Computed values

1. Cu7Au4Ge in P-1: r²SCAN resistivity times mean free path along worst axis 14.7 ×10⁻¹⁶ Ω m²